Simulation summary

r2SCAN predicts that carbon interstitial near the interface of nitrided SiO2 on polar 4H-SiC surfaces (1.8 Å into the amorphous SiO2 from interface 1, the Si face, (0001), of 4H-SiC against nitrided SiO2, bonded to 1 C + 1 H at charge +2, bonded to 1 C + 2 Si at charge -2) (remark: one site in one model; the defect moves or rebonds away from this site; the same calculation in HSE06 missed its lab check) has an effective correlation energy U_eff at charge state 0 of 2.83 eV. HISS predicts that a silicon vacancy (V_Si) in the vicinity of the Si(001)-Si4O5N2 interface (7.7 Å into Si from interface 1, 4-fold Si-coordinated site) (remark: one site in one model; a broken-symmetry spin state; the same calculation in HSE06 missed its lab check) has an effective correlation energy U_eff at charge state -1 of 0.30 eV. r2SCAN predicts that a vacant C site near the interface of Al2O3 on 4H-SiC(0001) (in 4H-SiC at a depth of 4.0 Å from its Si-face (0001) interface with Al2O3 (no. 1), 4 Si in the site's first shell) (remark: one site in one model; the same calculation in HSE06 missed its lab check) has an effective correlation energy U_eff at charge state +1 of 0.21 eV, an effective correlation energy U_eff at charge state 0 of 1.02 eV and an effective correlation energy U_eff at charge state -1 of 0.05 eV. r2SCAN gives interstitial O near the interface of amorphous Al2O3 on amorphous SiO2 (4.7 Å into the amorphous Al2O3 from interface 1, bonded to 2 Al + 1 O at charge +1, bonded to 3 Al at charge -2) (remark: one site in one model; includes a wider rearrangement of the stack; not converged with the cell's size; its depth differs with its charge; the same calculation in HSE06 missed its lab check) an effective correlation energy U_eff at charge state 0 of 1.86 eV. HISS predicts that O interstitial near the amorphous La2O3/amorphous SiO2 interface (site in a-La2O3 at 1.8 Å from interface no. 1, coordinated by 4 La in the +2 state and by 4 La in the -2 state) (remark: one site in one model; includes a wider rearrangement of the stack; the defect moves or rebonds away from this site; not converged with the cell's size; the same calculation in HSE06 missed its lab check) has an effective correlation energy U_eff at charge state 0 of 1.79 eV and an effective correlation energy U_eff at charge state -1 of -1.45 eV. TASK gives V_Ge near the SiO2/Si0.75Ge0.25(110) interface with Si0.75Ge0.25 coherently strained to Si (in the Si0.75Ge0.25, 8.7 Å away from interface 1, site bonded to 2 germanium and 2 silicon atoms) (remark: one site in one model; the same calculation in HSE06 missed its lab check) an effective correlation energy U_eff at charge state +1 of 0.24 eV, an effective correlation energy U_eff at charge state 0 of 0.68 eV, an effective correlation energy U_eff at charge state -1 of 0.42 eV and an effective correlation energy U_eff at charge state -2 of 0.42 eV. TASK predicts that a dangling bond of O3≡Ge• type near the Ge(111)/GeO2 interface (5.9 Å into the a-GeO2 from interface 2) (remark: one site in one model; its depth differs with its charge; the same calculation in HSE06 missed its lab check) has an effective correlation energy U_eff at charge state 0 of 0.29 eV. HISS gives N vacancy close to the Si(111)/Si3N4 interface (2.4 Å from interface 1 in a-Si3N4, coordinated by 3 Si) (remark: one site in one model; the defect moves or rebonds away from this site; the same calculation in HSE06 missed its lab check) an effective correlation energy U_eff at charge state 0 of -2.92 eV. HSE06 predicts that Ga on As's site near the interface of Al2O3 on cation-terminated In0.5Ga0.5As(001) (7.9 Å into the In0.5Ga0.5As from interface 2, the lower cation-terminated (001) face of In0.5Ga0.5As against Al2O3, at a site bonded to 2 Ga + 2 In) (remark: one site in one model; not converged with the cell's size; this method missed its lab check) has an effective correlation energy U_eff at charge state +1 of 0.27 eV. TASK predicts that copper on the gallium site near the interface of a-Al2O3 on a-InGa3Zn2O8 (0.4 Å from interface 1 in a-InGa3Zn2O8, coordinated by 4 O) (remark: one site in one model; includes a wider rearrangement of the stack; involves a charge at which the stack's own anions bond to each other; not converged with the cell's size; an unsure charge correction; a broken-symmetry spin state; its depth differs with its charge) has an effective correlation energy U_eff at charge state +3 of -0.53 eV. HISS gives a Ga-site vacancy near the interface of Al2O3 on GaAs(001) terminated by Ga (interface 1, upper (001) surface of GaAs, cation-terminated, adjoining Al2O3: site 3.2 Å within GaAs, bonded to 4 As) (remark: one site in one model; includes a wider rearrangement of the stack; not converged with the cell's size; the same calculation in HSE06 missed its lab check) an effective correlation energy U_eff at charge state -1 of 0.12 eV and an effective correlation energy U_eff at charge state -2 of -0.30 eV. HSE06 predicts that an O vacancy near the interface of amorphous Al2O3 on bixbyite In2O3(001) (4.1 Å into the amorphous Al2O3 from interface 2, at a site bonded to 3 Al) (remark: one site in one model; a nearby site is lower; a lower state of another sort isn't counted; not converged with the cell's size; a lower structure may be missing; this method missed its lab check) has an effective correlation energy U_eff at charge state +1 of -0.93 eV. TASK gives a Ga vacancy near the interface of pseudomorphic Al0.5Ga0.5N on GaN(0001) (1.6 Å into the Al0.5Ga0.5N from interface 1, the Ga face, (0001), of GaN against Al0.5Ga0.5N, at a site bonded to 4 N) (remark: one site in one model; the same calculation in HSE06 missed its lab check) an effective correlation energy U_eff at charge state -1 of 0.42 eV and an effective correlation energy U_eff at charge state -2 of 0.41 eV. r2SCAN predicts that a Ga vacancy near the interface of SiO2 on the polar faces of GaN (0.6 Å into the GaN from interface 1, the Ga face, (0001), of GaN against SiO2, at a site bonded to 3 N + 1 O) (remark: one site in one model; includes a wider rearrangement of the stack; the carrier is trapped on other atoms nearby; the same calculation in HSE06 missed its lab check) has an effective correlation energy U_eff at charge state +1 of 3.22 eV. HSE06 gives O interstitial near the amorphous HfO2/amorphous InGaZnO4 interface (3.2 Å into the amorphous HfO2 from interface 2, bonded to 1 Hf + 1 O at charge +2, bonded to 1 Ga + 2 In + 1 Zn at charge -2) (remark: one site in one model; the defect moves or rebonds away from this site; not converged with the cell's size; its depth differs with its charge; this method missed its lab check) an effective correlation energy U_eff at charge state +1 of -1.00 eV and an effective correlation energy U_eff at charge state -1 of -1.90 eV. HSE06 gives the H interstitial near the interfaces of a ZrO2/SiO2/Si(001) gate stack (a-SiO2, 0.3 Å from interface 4 (bottom Si(001) face against SiO2), 1 O neighbours for q = +1, 1 Si neighbours for q = -1) (remark: one site in one model; its depth differs with its charge; this method missed its lab check) an effective correlation energy U_eff at charge state 0 of -1.62 eV. HISS gives interstitial O in amorphous In-Ga-Zn-O with an In:Ga:Zn atomic ratio of 4:2:3 (at a site where it rests at charge 0 as a peroxide ion, with O bonded to In at 2.14 Å, In at 2.25 Å, In at 2.34 Å, and O bonded to In at 2.15 Å) (remark: a learned potential made the glass; not checked against measurements, and a related check on crystals missed; a single hole may be bound too weakly; one site in one model; includes a lasting rearrangement of the glass) a correlation energy U including structural relaxation of -0.81 eV. HSE06 (relaxed in HSE06) predicts that nitrogen substituting for oxygen in amorphous gallium zinc oxide with Ga:Zn = 1:1 (at an O site with original bond lengths of 1.85 and 1.89 Å (Ga–O) and 1.97 Å (Zn–O)) (remark: a learned potential made the glass; not checked against measurements, and a related check on crystals missed; one site in one model; includes a lasting rearrangement of the glass) has a correlation energy U including structural relaxation of 0.08 eV. DD-PBE0 predicts that nitrogen substituting for oxygen in amorphous indium zinc oxide with In:Zn = 1:5 (in place of an O atom that was bonded to two Zn (2.08, 2.08 Å) and two In (2.20, 2.31 Å)) (remark: a learned potential made the glass; not checked against measurements, and a related check on crystals missed; a single hole may be bound too weakly; one site in one model; includes a lasting rearrangement of the glass) has a correlation energy U including structural relaxation of -0.48 eV. r2SCAN predicts that an O vacancy near the interface of HfO2/SiO2 on Si(001) (model 2) (1.0 Å into the amorphous SiO2 from interface 3, the second interface of SiO2 with HfO2, at a site bonded to 2 Si) (remark: one site in one model; not converged with the cell's size; the same calculation in HSE06 missed its lab check) has an effective correlation energy U_eff at charge state +1 of -0.82 eV. HSE06 predicts that a Ga vacancy near the Al2SiO5/GaN(0001) interface (interface 1: Ga-polar GaN(0001) against Al2SiO5, site 3.5 Å into GaN with 4 N neighbours) (remark: one site in one model; the defect moves or rebonds away from this site; includes a wider rearrangement of the stack; not converged with the cell's size; an unsure charge correction; this method missed its lab check) has an effective correlation energy U_eff at charge state +3 of 0.82 eV. HISS predicts that iron on the indium site near the interface of a-HfO2 on a-In3GaZn2O8 (0.7 Å from interface 2 in a-In3GaZn2O8, coordinated by 6 O) (remark: one site in one model; includes a wider rearrangement of the stack; not converged with the cell's size) has an effective correlation energy U_eff at charge state +1 of 0.97 eV. HSE06+D3(BJ) predicts that an O vacancy near the interface of amorphous Al2O3 on SnO(001) (2.8 Å into the SnO from interface 2, at a site bonded to 4 Sn) (remark: one site in one model; not converged with the cell's size; this method missed its lab check) has an effective correlation energy U_eff at charge state +1 of 0.12 eV. r2SCAN gives O interstitial near the amorphous Al2O3/amorphous InGaZn4O7 interface (site in a-Al2O3 at 5.1 Å from interface no. 1, coordinated by 3 Al in the 0 state and by 3 Al in the -2 state) (remark: one site in one model; the defect moves or rebonds away from this site; not converged with the cell's size; the same calculation in HSE06 missed its lab check) an effective correlation energy U_eff at charge state -1 of 0.53 eV. HISS predicts that near-interface oxygen vacancy in a-La2O3/a-HfO2 (5.2 Å from interface 2 in a-HfO2, coordinated by 3 Hf) (remark: one site in one model; includes a wider rearrangement of the stack; not converged with the cell's size; the same calculation in HSE06 missed its lab check) has an effective correlation energy U_eff at charge state 0 of 0.75 eV. TASK gives S on O's site near the interface of amorphous HfO2 on monolayer MoS2 (1.4 Å into the amorphous HfO2 from interface 2, at a site bonded to 3 Hf) (remark: one site in one model; a nearby site is lower; a lower state of another sort isn't counted; includes a wider rearrangement of the stack; not converged with the cell's size; an unsure charge correction; its depth differs with its charge; the same calculation in HSE06 missed its lab check) an effective correlation energy U_eff at charge state +4 of 1.89 eV. TASK gives an O vacancy near the interface of amorphous HfO2 on amorphous Al2O3 (1.9 Å into the amorphous HfO2 from interface 1, at a site bonded to 3 Hf) (remark: one site in one model; the same calculation in HSE06 missed its lab check) an effective correlation energy U_eff at charge state 0 of 0.13 eV and an effective correlation energy U_eff at charge state -1 of 0.36 eV. HISS predicts that As_In defect near the interface between HfO2 and In-terminated InAs(001) (3.5 Å into the InAs from interface 2, the lower cation-terminated (001) face of InAs against HfO2, at a site bonded to 4 As) (remark: one site in one model; the same calculation in HSE06 missed its lab check) has an effective correlation energy U_eff at charge state +1 of -0.11 eV. HSE06 gives H interstitial near the interface of a-SiO2 and the (010) face of β-phase Ga2O3 (z = 3.4 Å into a-SiO2 (z = 0 at interface 1), nearest bonded atoms 1 O at q = +1 and 1 Si at q = -1) (remark: one site in one model; its depth differs with its charge; this method missed its lab check) an effective correlation energy U_eff at charge state 0 of -3.20 eV. r2SCAN predicts that a germanium vacancy (V_Ge) in the vicinity of the Ge(001)-HfO2 interface (7.5 Å inside the Ge from Ge/HfO2 interface 1 (top (001) face of Ge), site with 4 bonds to Ge) (remark: one site in one model; not converged with the cell's size; an unsure charge correction; the same calculation in HSE06 missed its lab check) has an effective correlation energy U_eff at charge state -3 of 0.28 eV. HISS predicts that interstitial H near Si3N4-covered polar faces of GaN (5.0 Å into amorphous Si3N4 from interface 1, Ga face (0001) of GaN against Si3N4, bonded to 1 N at charge +1 and to 1 Si at charge -1) (remark: one site in one model; its depth differs with its charge; the same calculation in HSE06 missed its lab check) has an effective correlation energy U_eff at charge state 0 of -3.48 eV. HSE06 predicts that O interstitial near the o-Hf0.5Zr0.5O2(100)/a-SiO2 interface (located 0.5 Å inside the amorphous SiO2 layer from interface 2, coordinated by 1 O + 1 Zr at charge 0 and by 1 Hf + 1 Si + 1 Zr at charge -2) (remark: one site in one model; the defect moves or rebonds away from this site; this method missed its lab check) has an effective correlation energy U_eff at charge state -1 of -0.10 eV.